First-principles data

[DFT (PBEsol)] single Mn adatom on the Hf(0001) surface (remark: the adatom is metastable, as it's lower once it enters or rearranges the surface): nearest-neighbour distance to Hf at the preferred adsorption site = 2.65 Å, had at the global-minimum site (zero at the clean surface's outermost atom) = 1.95 Å, abs(μ_spin) on the adatom (Hirshfeld, lowest site) = 3.58 Bohr magnetons